Formula, Space group, Case, Functional, Remark, Result
orthorhombic intermetallic Sc3Mn2Ga6, No. 62, (0 0 1)-oriented surface, DFT (r2SCAN), -, work function Φ 4.23 eV
orthorhombic potassium indium arsenide (K3InAs2), No. 72, -, r2SCAN+rVV10, -, modulus of rigidity 10 GPa; E 25 GPa
rhombohedral Si2BAs, No. 160, (01-12)-oriented surface, r2SCAN+rVV10, may be polar, surface energy per unit area 1.34 J m-2
triclinic copper nickel oxide (CuNi9O10), No. 2, (1 2 0)-oriented surface, DFT (r2SCAN), "on (120), next to Ni and O", "energy barrier for dissociating gaseous H2 on the surface (r²SCAN) 0.46 eV; r2SCAN activation energy for dissociation of adsorbed H2 0.62 eV; energy of the H2 dissociation transition state with the r2SCAN functional 0.46 eV; energy of dissociatively adsorbed H2 with adjacent fragments, using the r²SCAN functional 0.29 eV"
delta-potassium hexafluoroaluminate, -, -, hybrid DFT (HSE06), -, calculated direct gap Eg^dir 8.83 eV
tetragonal MgAl2GeN4, No. 121, (1 1 1)-oriented surface, DFT-PBEsol, may be polar, surface energy per unit area 2.71 J m-2
monoclinic Mg3SeS2, No. 9, -, DFT (r2SCAN), -, r2SCAN high-frequency relative permittivity 3.94
hexagonal scandium oxide (Sc3O), No. 182, -, DFT (r2SCAN), with most of the surface rearranged, elongation of the equilibrium crystal habit 1.16; equilibrium morphology flatness 1; ⟨γ⟩_Wulff 1.21 J m-2; energy of formation for a particle 5 nanometres in size -1.402 eV/atom; sphericity of the equilibrium crystal shape 0.94; area fraction of {0001} facets in the Wulff shape 10.1 %
hexagonal intermetallic Gd3Pd2Tl3, No. 189, -, DFT (r2SCAN), -, enthalpy of formation -0.63 eV/atom
hexagonal tantalum vanadium germanide (Ta2V3Ge), No. 194, (10-11)-oriented surface, DFT (r2SCAN), -, surface energy per unit area 2.67 J m-2
monoclinic CsSbS2, No. 14, neutral S vacancy (V_S), DFT (r2SCAN), -, ΔM_tot per vacancy 0.00 μB
cubic zinc polonide, No. 216, -, DFT (r2SCAN), -, enthalpy of formation -0.32 eV/atom